r²SCAN run on YPtGa (space group Pnma) finished: density ρ = 10.07 g/cm^3, energy relative to competing phases = -74 meV per atom, atomisation energy per atom = 5.42 eV per atom, density of states at the Fermi level = 0.52 per eV per atom
r²SCAN run on Y₃Pt (space group Pnma) finished: density ρ = 6.84 g/cm^3, energy relative to competing phases = -7 meV per atom, atomisation energy per atom = 5.27 eV per atom, density of states at the Fermi level = 0.97 per eV per atom
r2SCAN+rVV10 run on BiIn₄Te₃ (space group Pm-3m) finished: density ρ = 7.35 g/cm^3, energy relative to competing phases = 29 meV per atom, atomisation energy per atom = 2.89 eV per atom, density of states at the Fermi level = 0.36 per eV per atom
r²SCAN run on SrB2O4 (space group Pbcn) finished: density ρ = 3.34 g/cm^3, energy relative to competing phases = 7 meV per atom, atomisation energy per atom = 6.56 eV per atom
r2SCAN+U run on monoclinic CuO (space group C2/c) finished: density ρ = 6.22 g/cm^3, energy relative to competing phases = 9 meV per atom; vs experimental value: density 6.4 g/cm³ (293 to 298 K)
r²SCAN run on Bi₃AsSe₃ (space group R3m) finished: density ρ = 7.49 g/cm^3, energy relative to competing phases = 22 meV per atom, atomisation energy per atom = 2.77 eV per atom
r²SCAN run on Sc₄Pt₃Ga (space group Im-3m) finished: density ρ = 9.68 g/cm^3, energy relative to competing phases = 32 meV per atom, atomisation energy per atom = 5.65 eV per atom, density of states at the Fermi level = 0.48 per eV per atom
r²SCAN run on LiCaN (space group Pnma) finished: density ρ = 2.39 g/cm^3, energy relative to competing phases = -37 meV per atom, atomisation energy per atom = 3.59 eV per atom
r²SCAN run on SrCd₃O₄ (space group Cmmm) finished: density ρ = 7.28 g/cm^3, energy relative to competing phases = 22 meV per atom, atomisation energy per atom = 3.71 eV per atom
r²SCAN run on YAu (space group Cmcm) finished: density ρ = 9.98 g/cm^3, energy relative to competing phases = -92 meV per atom, atomisation energy per atom = 4.73 eV per atom, density of states at the Fermi level = 0.71 per eV per atom
vdW-DF-cx run on SrPd₅ (space group P6/mmm) finished: density ρ = 9.43 g/cm^3, energy relative to competing phases = -2 meV per atom, density of states at the Fermi level = 0.89 per eV per atom; vs experimental value: density 9.266 g/cm³ (Cu5Ca type)
r²SCAN run on FeAl6Ge2 (space group P-62m) finished: density ρ = 4.24 g/cm^3, energy relative to competing phases = 81 meV per atom, atomisation energy per atom = 3.80 eV per atom, density of states at the Fermi level = 0.18 per eV per atom
r²SCAN run on Sc₂Zr₅O₁₃ (space group R3) finished: density ρ = 5.45 g/cm^3, energy relative to competing phases = 38 meV per atom, atomisation energy per atom = 7.40 eV per atom; vs experimental value: Sc2Zr5O13 (R-3): density 5420 kg/m³
rev-vdW-DF2 run on Ca2Ga2SeS4 (space group P-3m1) finished: density ρ = 3.37 g/cm^3, energy relative to competing phases = 106 meV per atom
r2SCAN+U run on pyrophanite (MnTiO3) (space group R-3) finished: density ρ = 4.59 g/cm^3, energy relative to competing phases = -32 meV per atom; vs experimental value: density 4.55 g/cm³
r2SCAN+rVV10 run on AgMg₂InS₄ (space group Pmn2₁) finished: density ρ = 3.55 g/cm^3, energy relative to competing phases = 28 meV per atom, atomisation energy per atom = 3.82 eV per atom
r²SCAN run on LaIr₂As₂ (space group P4/nmm) finished: density ρ = 11.97 g/cm^3, energy relative to competing phases = 9 meV per atom, atomisation energy per atom = 5.68 eV per atom, density of states at the Fermi level = 0.46 per eV per atom
r²SCAN run on LiAgGeF6 (space group P-31c) finished: density ρ = 4.29 g/cm^3, energy relative to competing phases = 7 meV per atom, atomisation energy per atom = 4.02 eV per atom
PBEsol run on Hf₃O (space group R-3c) finished: density ρ = 13.66 g/cm^3, energy relative to competing phases = -10 meV per atom, density of states at the Fermi level = 0.28 per eV per atom
r²SCAN run on NaSrP (space group P-62m) finished: density ρ = 3.10 g/cm^3, energy relative to competing phases = -82 meV per atom, atomisation energy per atom = 3.08 eV per atom
r²SCAN run on Ag₂CdGeS₄ (space group Pna2₁) finished: density ρ = 4.76 g/cm^3, energy relative to competing phases = -14 meV per atom, atomisation energy per atom = 3.26 eV per atom; vs experimental value: density 4.827 g/cm³ (orthorhombic, Pna2_1, X-ray density)
r²SCAN run on ScCu₂ (space group I4/mmm) finished: density ρ = 6.42 g/cm^3, energy relative to competing phases = -6 meV per atom, atomisation energy per atom = 4.18 eV per atom, density of states at the Fermi level = 0.36 per eV per atom
optB86b-vdW run on CdCN₂ (space group R-3m) finished: density ρ = 4.78 g/cm^3, energy relative to competing phases = 62 meV per atom
r²SCAN run on GdZrCo₄B₄ (space group P4/mmm) finished: density ρ = 7.87 g/cm^3, energy relative to competing phases = 28 meV per atom, atomisation energy per atom = 5.87 eV per atom, density of states at the Fermi level = 0.44 per eV per atom